Simulation summary

Calculations on trigonal Sn<sub>3</sub>MgSe<sub>4</sub>S<sub>2</sub>Cl<sub>2</sub> (space group P-3m1) with r2SCAN+rVV10 yield a volume of 24.7 Å³ per atom.

Calculations on monoclinic BiBeCs<sub>4</sub>As (space group P2<sub>1</sub>/m) with r2SCAN+rVV10 yield a volume of 46.8 Å³ per atom.